DFT (r2SCAN) predicts that an interstitial carbon atom complexed with an aluminum-site vacancy in intermetallic Al2Ti in Cmmm (vacancy on the 2d Al site, in a hole beside the vacant site, with the a axis shorter than b) (remark: not checked against measurements; probably only metastable against splitting into two defects) has a formation energy relative to that of C's most stable site (extreme Al-rich limit, where a native defect costs no energy) of 2.38 eV, a formation energy relative to that of C's most stable site (extreme Ti-rich limit, where a native defect costs no energy) of 1.61 eV and a formation energy relative to that of C's most stable site (chemical potentials midway between their two extremes) of 1.99 eV. DFT (r2SCAN) predicts that an interstitial carbon atom complexed with a silicon-site vacancy in PdSi (palladium silicide) in Pnma (remark: not checked against measurements; a lower pair with a displaced host atom isn't counted; only metastable, as the same atoms are lower as a pair) has a formation energy relative to that of C's most stable site (extreme Pd-rich limit, where a native defect costs no energy) of 0.27 eV, a formation energy relative to that of C's most stable site (extreme Si-rich limit, where a native defect costs no energy) of 3.29 eV and a formation energy relative to that of C's most stable site (chemical potentials midway between their two extremes) of 1.78 eV.